When Li on Ga's site next to interstitial Be in wurtzite GaN in P63mc (charge +1, spin 1/2, about Cs symmetry, nucleus: N with 1 Li at 1.93 Å and 3 Ga at 1.95 to 2.03 Å, with the most spin) is calculated with DFT-HSE06, the atomic p spin population ρ_p (PAW sphere) is 0.507 electrons. When the Al_Hf–Y_Hf center in HfZrO₄ in Pc (polar orthorhombic phase, Hf and Zr in alternate (001) planes, charge -1, spin 1/2, about C1 symmetry, nucleus: O with 1 Al at 1.90 Å, 1 Zr at 2.33 Å and 1 Y at 2.56 Å, with the most spin) is calculated with DFT-HSE06 (remark: this charge is never the stable one), the atomic p spin population ρ_p (PAW sphere) is 0.593 electrons.